Computed values

| Compound | Symmetry | Method | Result |
|---|---|---|---|
| ordered Hg0.75Cd0.25Te | No. 7 | r²SCAN | average distance from Cd to its 4 nearest neighbors 2.843 Å |
| CdN6 | No. 5 | r²SCAN | average distance from Cd to its 4 nearest neighbors 2.288 Å |
| ordered Zn0.3Cd0.5Hg0.2Se0.2Te0.8 | No. 6 | PBEsol | average distance from Cd to its 4 nearest neighbors 2.755 Å; average distance from Zn to its 4 nearest neighbors 2.625 Å |
| CdHgS2 | Cmmm | r²SCAN | average distance from Cd to its 4 nearest neighbors 2.555 Å |
| ZnCdS2 | Pm | HSE06 | average distance from Cd to its 4 nearest neighbors 2.537 Å; average distance from Zn to its 4 nearest neighbors 2.365 Å |
| CdHg4STe6Zn2 | No. 8 | HSE06 | average distance from Cd to its 4 nearest neighbors 2.816 Å; average distance from Zn to its 4 nearest neighbors 2.633 Å |
| ordered Zn0.125Cd0.375Hg0.5Te | No. 8 | PBEsol | average distance from Cd to its 4 nearest neighbors 2.817 Å; average distance from Zn to its 4 nearest neighbors 2.682 Å |
| Cd2PbSSe3Zn | No. 6 | HSE06 | average distance from Cd to its 4 nearest neighbors 2.640 Å; average distance from Zn to its 4 nearest neighbors 2.472 Å |
| Gd3Pd3Cd2Sn | Amm2 | PBEsol | average distance from Cd to its 4 nearest neighbors 2.820 Å |
| CdCuGaS3 | No. 8 | HSE06 | average distance from Cd to its 4 nearest neighbors 2.520 Å |
| ordered Cd0.5Zn0.5S0.75Se0.25 | No. 8 | HSE06 | average distance from Cd to its 4 nearest neighbors 2.548 Å |